We ran r2SCAN+rVV10 on rutile TiO2 with 2 W for Ti and 1 Ti vacancy in 8 formula units (lowest arrangement found, stress-free, space group C2/m) (remark: not checked against measurements; its symmetry isn't settled) and found that its effective co-ordination number of tungsten is 5.2, its largest tungsten shift from the ideal position is 0.17 Å and its largest oxygen shift from the ideal position is 0.20 Å. When a hydroxyl's O at interstitial H (charge +1) in a-InGaZnO₄ (cooling rate 3 K/ps) is calculated with r2SCAN ΔSCF (remark: a learned potential made the glass; some sites include a lasting rearrangement of the glass), the O 1s binding energy shift scatter (1σ, 26 sites) is 0.28 eV. When a full inhibitor layer of pyridine (bound by pyridine → C5H4N* + ½ H2) on bare Cu(111) (1.48 nm² cell, 4.7 molecules per nm²) is calculated with r2SCAN+rVV10 (remark: the full layer is unfavourable at 200 °C and 100 Pa), the widest opening diameter with the most weakly bound molecule removed is 2.7 Å, the covered area fraction (van der Waals spheres) is 0.95, the diameter of the largest pinhole in the layer is 1.0 Å and the mean height of the topmost atoms of the molecules above the surface is 5.3 Å. When the band of the O-H stretch of hydrogen-bonded OH bonded to Si (2 modes per cell) at the reacting site before the step Hf-O-H* + HfCl4 → Hf-O-HfCl3* + HCl (earlier: HfCl4 binds at O-H and loses Cl as HCl, then H2O replaces the grafted group's Cl with OH, releasing HCl (three times)) on α-cristobalite SiO₂(101) with a single-silanol density of 4.9 nm⁻² (1.6 nm² cell) is calculated with rev-vdW-DF2 (remark: such values missed their lab check in r2SCAN+rVV10), the intensity-weighted band center in the harmonic approximation is 3206 cm-1.